rev-vdW-DF2 gives Nb a D(E) averaged from about 0.2 eV below to about 0.2 eV above EF of 1.518 states/eV per atom, a mean carrier speed at the Fermi energy of 5.643 10⁵ m/s, an isotropic shear modulus μ (Hill approximation) of 25.75 GPa, a Hill-averaged Young's modulus of 73.69 GPa, a C11 of 254.7 GPa and a C12 of 138.1 GPa. Measurements on Nb (Im-3m) find a shear modulus of 37.27 GPa (bcc), a Young's modulus of 103 GPa (bcc, 298 K), a C11 of 247 GPa (single crystal, 300 K) and a C12 of 139 GPa (bcc, single crystal).

DFT-r2SCAN gives fcc Li a D(E) averaged from about 0.2 eV below to about 0.2 eV above EF of 0.461 states/eV per atom and a mean carrier speed at the Fermi energy of 8.727 10⁵ m/s.

AM05 predicts that B2 IrAl (space group Pm-3m) (at 7.5 GPa) has a D(E) averaged from about 0.2 eV below to about 0.2 eV above EF of 0.245 states/eV per atom and a mean carrier speed at the Fermi energy of 4.839 10⁵ m/s.

DFT-PBE predicts that NiCoFeRe (space group Pmmm) (remark: not the ground state) has a D(E) averaged from about 0.2 eV below to about 0.2 eV above EF of 1.310 states/eV per atom, a mean carrier speed at the Fermi energy of 2.309 10⁵ m/s, a spin polarisation near the Fermi level of 4.90 % and a maximum spin magnetic moment on a single atom of 0.549 μB.

AM05 predicts that ZnCd3 (space group Pm-3m) has a D(E) averaged from about 0.2 eV below to about 0.2 eV above EF of 0.335 states/eV per atom.

DFT-PBE gives body-centered cubic Ti (3 GPa) a D(E) averaged from about 0.2 eV below to about 0.2 eV above EF of 2.212 states/eV per atom and a mean carrier speed at the Fermi energy of 3.053 10⁵ m/s.

DFT (LDA) predicts that Y2BAlN4 (space group Pmm2) has a D(E) averaged from about 0.2 eV below to about 0.2 eV above EF of 0.043 states/eV per atom.

DFT (LDA) predicts that InCuSi (space group I4mm) has a D(E) averaged from about 0.2 eV below to about 0.2 eV above EF of 0.415 states/eV per atom and a mean carrier speed at the Fermi energy of 10.22 10⁵ m/s.

TPSS predicts that BeSnCTe (space group I212121) (at 3 GPa) (remark: doubtful) has a D(E) averaged from about 0.2 eV below to about 0.2 eV above EF of 0.141 states/eV per atom.

DFT-PBE predicts that TiEuO3 (space group Pm-3m) (uniaxial [110] strain of -1%) (remark: doubtful) has a D(E) averaged from about 0.2 eV below to about 0.2 eV above EF of 0.772 states/eV per atom and a spin polarisation near the Fermi level of 73.67 %.

DFT-r2SCAN predicts that SnFe3C (space group Pm-3m) (remark: doubtful) has a D(E) averaged from about 0.2 eV below to about 0.2 eV above EF of 0.577 states/eV per atom.

DFT-PBEsol predicts that TaHfN2 (space group R3m) (lattice fixed to that of HfZrN2) has a D(E) averaged from about 0.2 eV below to about 0.2 eV above EF of 0.469 states/eV per atom, a mean carrier speed at the Fermi energy of 4.792 10⁵ m/s, a direction-averaged Drude plasma frequency of 4.732 eV, an in-plane Drude plasma frequency of 4.541 eV, a Drude plasma energy ħω_p along the c axis of 5.092 eV and a product of resistivity and electron mean free path, averaged over directions of 12.16 10⁻¹⁶ Ω m².